DFT results

PET-OMat-S (machine-learned potential) run on Hf5Pt4Au (space group #123), on the lattice of Ti5Pt4Au finished: incompressibility = 305 GPa
HSEsol run on CrAl5 (space group #189) finished: maximum site-projected spin moment = 3.162 Bohr magnetons